## cubic AlN (110) slab model (rock salt, Fm-3m, 7 cation layers, no substrate), unpassivated
r²SCAN+rVV10 results
remark: the same calculation in HSE06 missed its lab check; the k-mesh can miss a band edge
ionisation energy (from the bulk band edge, mean of both faces): 5.63 eV

## gas-phase reaction Ni(tmeda)Cl2 → Ni(CH3N(CH2)CH2CH2N(CH3)CH3)Cl + HCl, tmeda: tetramethylethylenediamine
ωB97M(2)//PBE0-D3(BJ) results
remark: not checked against measurements; a ground state's spin is unsure
reaction enthalpy at 298 K: 224.1 kJ/mol

## heavily yttrium-doped ZnO (P63mc, 6.25% of the zinc replaced, 2.6×10²¹ dopant atoms/cm³), periodic dopants in the neutral charge state, lattice vectors of the r2SCAN-relaxed undoped host, spin-orbit effects omitted
DFT-r2SCAN results
remark: the same calculation in HSE06 missed its lab check
Fermi level above the valence band edge: 2.965 eV
rise of the absorption edge: 1.962 eV
optical effective mass of the electrons: 0.583 m_e
unscreened plasma energy: 2.50 eV

## wurtzite Al0.75Sc0.25N with Y on 16.7% of the cation sites, (0001) film at -2% biaxial strain, one quasi-random Al28Sc12Y8N48 cell, lowest unconstrained path found for polarization reversal in 48 formula units
HSE06 on r²SCAN+rVV10 geometries results
remark: not checked against measurements
switching barrier: 46.1 meV per formula unit

## zero-bias MIM junction of FE ZrO2(001) (Pca2_1) with Ag(111) on both sides, 8 cation planes thick, fcc Ag strained to fit the film, abrupt single-domain model, polarization counted from cubic fluorite, at the interface that the polarization points toward
r²SCAN+rVV10 results
remark: not checked against measurements; the electrode is strained by up to 5.3%
distance from the film's outermost cations to the electrode's first plane: 2.71 Å
buckling of the electrode's first plane: 0.27 Å
Bader charge of the nearer half of the electrode: -1.67 e/nm²
mean Bader charge of the film's outermost O: -1.28 e
greatest height of the film's O beyond its outermost cations: 0.39 Å

## hexagonal La2O3 (space group #164), N-for-O substitution adjacent to a Ge-for-La substitution, charge +2, at a 4-fold site of O, C1 symmetry, local vibrational mode: the highest of 3 found about its light atoms, an asymmetric O-N-Ge stretch
HSE06 at r²SCAN's lattice results
remark: its lab check passed, but had no case like this; further local modes may be missing
harmonic wavenumber: 857 cm-1

## clean Si(001)-(2×1) apart from the reaction site, reaction PH* → P* + H* (decomposition of an adsorbed fragment; the group's H moves to a surface Si atom that is bonded to its site) bridging neighbouring atoms of two dimers in one row (Si and Si), surface supercell of 2.36 nm²
r²SCAN+rVV10 results
remark: a state with two lone dangling bonds may have a lower, spin-polarized form; other bonds change too; the path was followed in a higher electronic state; the surface rearranged as it relaxed
zero-point correction to the reaction energy: 0.02 eV

## tetragonal WSi2 (space group #139), site-exchange disorder, LRO parameter 0.50, ordered = 1, random = 0, no phonons, orientation-averaged
r²SCAN + Kubo-Greenwood on PBEsol geometries results
remark: not checked against measurements; the host has few or slow carriers, so it may be off severalfold; spin-orbit coupling, which is left out, would probably raise it; the lattice partly rebuilt itself on relaxing; a cell changed shape, which a film might not allow
residual resistivity: 260 μΩ cm

## Ta-terminated CuAl2-type Ta2Si(110) with a flat, clean surface, cut with its top layer 0.75 Å above the next (Si) layer, primitive surface cell
PBEsol + Boltzmann transport results
remark: the same calculation in r2SCAN missed its lab check on pure metals; a lower electronic state was found but not used
diffuseness 1 - p of electron scattering (share of drift momentum lost, 0 if specular): 0.225
added resistivity times thickness per surface of a thick film (averaged over current directions): 6.43 μΩ cm nm
added resistivity times thickness per surface of a thick film (current along [001]): 4.77 μΩ cm nm
added resistivity times thickness per surface of a thick film (current along [1-10]): 8.09 μΩ cm nm
diffuseness 1 - p of electron scattering (share of drift momentum lost, 0 if specular) (before relaxation): 0.284
added resistivity times thickness per surface of a thick film (if it were fully diffuse): 28.51 μΩ cm nm

## the reaction SiH2I* → SiH2* + I* on Cu(111)
RPBE//rev-vdW-DF2 results
remark: not checked against measurements
reaction energy (each species adsorbed separately): -0.11 eV

## C14 Mg2Sr, r2SCAN-relaxed structure
DFT-r2SCAN results
product ρλ of resistivity and mean free path (constant mean free path, along a): 19.7 ×10⁻¹⁶ Ω m²
product ρλ of resistivity and mean free path (constant mean free path, along c): 21.8 ×10⁻¹⁶ Ω m²
product ρλ of resistivity and mean free path (constant mean free path, from the conductivity's mean over directions): 20.4 ×10⁻¹⁶ Ω m²

## Heusler SnPd2Lu, r2SCAN-relaxed structure
DFT-HSE06 results
mean Fermi velocity: 7.81 ×10⁵ m/s

## Ti-doped antipolar orthorhombic Pbca Hf0.5Zr0.5O2 with 6.25% of the cation sites occupied by Ti, on a (111) polar-phase template at -1% epitaxial strain, in its own energetically favored orientation, one Hf15Zr15Ti2O64 quasirandom configuration
HSE06 on r²SCAN+rVV10 geometries results
remark: not checked against measurements
highest filled level relative to the polar Pca21 film's (aligned at the anions): -0.12 eV
lowest empty level relative to the polar Pca21 film's (aligned at the anions): -0.13 eV

## a Si dangling bond (backed by three Si) near the interface of HfO2 on Si(001), 0.6 Å into the Si from interface 1, the upper (001) face of Si against HfO2, total charge 0, reaction: Si• + H2 → Si-H + H
DFT-HSE06 results
remark: one path at one site in one model; the released atom ends up bonded, not free; this method missed its lab check
energy of the initial state relative to the neutral dangling bond alone and H2 in the gas: 0.36 eV
energy of the transition state relative to the neutral dangling bond alone and H2 in the gas: 1.38 eV
energy of the final state relative to the neutral dangling bond alone and H2 in the gas: 0.63 eV
reaction energy from separated reactants to separated products: 1.24 eV

## 4H-SiC (space group #186), Si vacancy adjacent to an O-for-C substitution, hk configuration, C(h) and Si(k) sites, total magnetic moment 2 μ_B for q = 0 and 1 μ_B for q = -1
HISS results
remark: such values missed their lab check
vertical emission energy if radiative (electron capture at charge 0): 0.97 eV
vertical photoionization energy (electron release from charge -1): 1.78 eV
vertical emission energy if radiative (hole capture at charge -1): 1.90 eV
vertical photoionization energy (hole release from charge 0): 2.72 eV

## cubic ZrAl3 (space group #221), native Al interstitial, most stable open-site configuration found, dumbbells excluded
r²SCAN + dilute-defect thermodynamics results
remark: not checked against measurements
effective (Arrhenius) formation energy at 300 °C (stoichiometric crystal): 3.43 eV
effective (Arrhenius) formation energy at 300 °C (0.2 at.% excess Al): 3.20 eV
effective (Arrhenius) formation energy at 300 °C (0.2 at.% excess Zr): 3.69 eV

## substrate-free ZrO2 film with a thickness of 6 cation layers, cut parallel to the (100) plane of the polar Pca21 crystal, c is the polar axis, O adatoms bound as peroxide, 2 per 26 Å² on each surface
r²SCAN+rVV10 results
remark: not checked against measurements
mean bond length of O bound to 3 cations (at the surface): 2.10 Å
mean Bader charge of O bound to 3 cations (at the surface): -1.32 e
mean bond length of O bound to 4 cations (at the surface): 2.23 Å
mean Bader charge of O bound to 4 cations (at the surface): -1.36 e
mean bond length of peroxide O bound to 1 cation (at the surface): 2.02 Å
mean Bader charge of peroxide O bound to 1 cation (at the surface): -0.48 e

## organosilicate glass (SiCOH) with one methyl group to three Si (modelled as Si30C10O55H30), one HF molecule, at one cell's bottleneck, centred 2.5 Å from the nearest atom of the undisturbed glass, closest contact H to O 2.26 Å
PBE0-D3(BJ) on r²SCAN+rVV10 geometries results
remark: not checked against measurements; the glass is a bond-switching model; a lower path may be missing
barrier to permeation (highest point of the easiest path through the glass, relative to the free gas): -0.20 eV
barrier to diffusion (highest point of the easiest path through the glass, relative to the lowest site): 0.30 eV

## elementary step SiCl3I* + * → SiCl2I* + Cl* on NbSi2(10-12) with Si termination
RPBE//rev-vdW-DF2 results
remark: further bonds break past the saddle; the reactant is unbound in this method, so this means little
activation barrier from the adsorbed reactant: 0.67 eV

## reactant complex of the gas-phase reaction HfCp2Cl2 + SiH(NH2)3 → HfHCp2Cl + SiCl(NH2)3, singlet; second reactant: a molecular model of a hydride on nitride; surface modeled: silicon nitride
r²SCAN-D4//ωB97X-D3(BJ) results
remark: not checked against measurements
enthalpy at 298 K relative to the separated reactants: -17.2 kJ/mol

## the product complex of the gas-phase protolysis IrCp(CO)2 + CH3OH → Ir(CH3O)(CO)2 + CpH, singlet
ωB97M-V//ωB97X-D3(BJ) results
remark: not checked against measurements
enthalpy at 298 K relative to the separated reactants: 61.9 kJ/mol

## hydroxylated cubic bixbyite In2O3(111) at a bridging OH coverage of 3.4 per nm², gain peak (mostly the O-H stretch of OH bonded to three In) in the infrared difference spectrum (after less before, reacting groups only, field normal to the surface, 20 cm-1 line width) of the step O-H* + MoO2Cl2 → O-MoO2Cl* + HCl, simulation cell of 1.8 nm²
r²SCAN+rVV10 results
remark: not checked against measurements; the product may have lower forms
infrared intensity gained (per cell, as that of one line of the same height): 1.9 km/mol

## substrate-free HfO2 film with a thickness of 8 cation layers, cut parallel to the (110) plane of the polar Pca21 crystal, c is the polar axis, O adatoms bound as peroxide, 3 per 36 Å² on each surface
r²SCAN on r²SCAN+rVV10 geometries results
remark: not checked against measurements
surface energy (mean of both faces, relative to the crystal and free O2 at 0 K): 2.4 J/m²
energy relative to the bulk monoclinic (P21/c) phase and free O2 at 0 K: 754.5 meV per cation
energy of the crystal that it was cut from relative to the bulk monoclinic (P21/c) phase: 61.7 meV per cation
energy change from the bare film (per O added as a peroxide, taking up O2, negative if favorable): 0.464 eV
magnitude of the difference between its faces' vacuum levels: 0.45 eV

## gas-phase ion-pair formation e⁻ + PMe2Ph → PMePh⁺ + CH3⁻ + e⁻
r²SCAN-D4//ωB97X-D3(BJ) results
remark: not checked against measurements
thermochemical threshold energy at 0 K: 10.05 eV